compound; case; functional; remark; O 1s binding energy (referenced to the vacuum level of the adsorbate-free surface, calibrated to one measured line) [eV]; O 1s core-level shift with respect to the substrate line [eV]; O 1s XPS shift due to initial-state effects, measured from the substrate's own peak [eV]; O 1s XPS shift due to final-state effects, measured from the substrate's own peak [eV]
amorphous HfO₂ surface at a coverage of 6.7 OH per nm²; "O atom (bonded to H and C; donating an H bond to O) of intact adsorbed tBuCOOH, coverage 0.84 per nm²"; r2SCAN ΔSCF on r2SCAN+rVV10 geometries; "its lab check passed, but had no case like this; one small patch, and a learned potential made the glass; at best metastable, as a reacted form is lower"; 538.10; 3.75; 2.48; 1.27